First-principles data

Ni on Si's site in 3C-SiC (F-43m) (3C polytype, charge -1, spin 3/2, about Td symmetry, nucleus: C with 3 Si at 1.85 Å and 1 Ni at 1.98 Å, 1.98 Å from the atom with the most spin, mean of 4 alike) was studied in DD-PBE0 on HSE06 geometries, where its isotropic ¹³C hyperfine coupling constant equals 14.9 MHz, its dipolar ¹³C hyperfine coupling constant T (A∥ = a_iso + 2T) equals 6.09 MHz and its site spin magnetisation (Voronoi-cell integration) equals 0.221 electrons.